- BaHg2Tl2 (P42/mnm), r2SCAN structure: LAK + Boltzmann transport with a constant relaxation time (remark: the same calculation in r2SCAN missed its lab check on Hall coefficients for a constant mean free path; the mean Hall coefficient's sign depends on the scattering that is assumed) ordinary weak-field Hall coefficient at 295 K (negative if electron-like) (field along a) -0.473 ×10⁻¹⁰ m³/C, ordinary weak-field Hall coefficient at 295 K (negative if electron-like) (field along c) 0.298 ×10⁻¹⁰ m³/C, ordinary weak-field Hall coefficient at 295 K (negative if electron-like) (averaged over directions) -0.216 ×10⁻¹⁰ m³/C
- YCuPb (No. 186), relaxed using the r2SCAN functional: LAK + Boltzmann transport with a constant mean free path (remark: the same calculation in r2SCAN missed its lab check; the mean Hall coefficient's sign depends on the scattering that is assumed; so anisotropic that a polycrystal's value can lie far from the mean) ordinary weak-field Hall coefficient at 295 K (negative if electron-like) (field along a) -34.3 ×10⁻¹⁰ m³/C, ordinary weak-field Hall coefficient at 295 K (negative if electron-like) (field along c) 7.53 ×10⁻¹⁰ m³/C, ordinary weak-field Hall coefficient at 295 K (negative if electron-like) (averaged over directions) -20.4 ×10⁻¹⁰ m³/C
- Heusler Ni2ZrIn, relaxed using the r2SCAN functional: LAK + Boltzmann transport with a constant relaxation time (remark: the same calculation in r2SCAN missed its lab check on Hall coefficients for a constant mean free path; the mean Hall coefficient's sign depends on the scattering that is assumed) ordinary weak-field Hall coefficient at 295 K (negative if electron-like) 0.166 ×10⁻¹⁰ m³/C
- Nb3Al2N (No. 213), relaxed using the r2SCAN functional: PBEsol + Boltzmann transport with a constant mean free path (remark: the same calculation in r2SCAN missed its lab check) ordinary weak-field Hall coefficient at 295 K (negative if electron-like) 8.73 ×10⁻¹⁰ m³/C